We ran r²SCAN+SOC on TiTaSi4 in P2/c (+1.5% biaxial strain parallel to (100)) and found that its near-Fermi-level density of states (DOS, window half-width ≈ 0.4 eV) is 0.284 states/eV per atom. We ran GGA-PBEsol on Si6CSn4Ge in P1 (at 4 GPa) and found that its near-Fermi-level density of states (DOS, window half-width ≈ 0.4 eV) is 0.109 states/eV per atom. When ordered Ta0.25Nb0.75As in P21/m (3 GPa) is calculated with r²SCAN, the near-Fermi-level density of states (DOS, window half-width ≈ 0.4 eV) is 0.477 states/eV per atom. We ran OFR2 on Pt7Mn in R-3m (remark: doubtful) and found that its near-Fermi-level density of states (DOS, window half-width ≈ 0.4 eV) is 1.007 states/eV per atom. We ran PBEsol+SOC on PtCo3N in P-4m2 (remark: not the ground state) and found that its near-Fermi-level density of states (DOS, window half-width ≈ 0.4 eV) is 1.642 states/eV per atom, its maximum spin magnetic moment on a single atom is 1.038 Bohr magnetons and its maximum absolute local orbital moment is 0.042 Bohr magnetons. We ran GGA-PBEsol on In3ZnCo8Mn4 in Pm-3m (-1% biaxial strain parallel to (110)) and found that its near-Fermi-level density of states (DOS, window half-width ≈ 0.4 eV) is 0.989 states/eV per atom, its spin polarization ratio near the Fermi energy is 27.71 %, its maximum spin magnetic moment on a single atom is 3.141 Bohr magnetons, its total energy per atom referenced to zero strain is 2.773 meV per atom and its direction-averaged in-plane stress σ_ip (positive for tension) is -3.791 GPa. We ran r²SCAN on ordered Ta0.5Nb0.5C in Cm and found that its near-Fermi-level density of states (DOS, window half-width ≈ 0.4 eV) is 0.322 states/eV per atom. We ran MS-PBEl on Al3B4N6As in R3m (+0.8% biaxial strain in the (0001) plane) and found that its near-Fermi-level density of states (DOS, window half-width ≈ 0.4 eV) is 0.052 states/eV per atom, its total energy per atom referenced to zero strain is 1.452 meV per atom and its direction-averaged in-plane stress σ_ip (positive for tension) is 3.611 GPa. When In2Pu in Cmmm is calculated with TASK (remark: not the ground state), the near-Fermi-level density of states (DOS, window half-width ≈ 0.4 eV) is 1.406 states/eV per atom and the maximum spin magnetic moment on a single atom is 5.612 Bohr magnetons. We ran BLYP on Ba2Ir3Pt in C2/m and found that its near-Fermi-level density of states (DOS, window half-width ≈ 0.4 eV) is 0.926 states/eV per atom. We ran HSE on In4SbAs3Ge4S4 in R3m (on the lattice of In4SbAs3Sn4S4) and found that its near-Fermi-level density of states (DOS, window half-width ≈ 0.4 eV) is 0.066 states/eV per atom. When HfMgLaAs3 in P21/m is calculated with r²SCAN, the near-Fermi-level density of states (DOS, window half-width ≈ 0.4 eV) is 0.108 states/eV per atom. When Cd5Ru6P in Immm is calculated with rev-vdW-DF2, the near-Fermi-level density of states (DOS, window half-width ≈ 0.4 eV) is 1.107 states/eV per atom, the spin polarization ratio near the Fermi energy is -2.13 % and the maximum spin magnetic moment on a single atom is 0.506 Bohr magnetons. We ran GGA-PBEsol on TiNb2Ba3O9 in P-3m1 (5 GPa) and found that its near-Fermi-level density of states (DOS, window half-width ≈ 0.4 eV) is 0.220 states/eV per atom. We ran GGA-PBEsol on Cu3AsSe4 in Amm2 and found that its near-Fermi-level density of states (DOS, window half-width ≈ 0.4 eV) is 0.534 states/eV per atom and its ΔE vs. I-42m order is 46.34 meV per atom. We ran r²SCAN+D3(BJ) on C10H4Bi2S2 in P21/c (-1% biaxial strain in the (001) plane) and found that its near-Fermi-level density of states (DOS, window half-width ≈ 0.4 eV) is 0.086 states/eV per atom, its total energy per atom referenced to zero strain is 0.739 meV per atom and its direction-averaged in-plane stress σ_ip (positive for tension) is -0.740 GPa.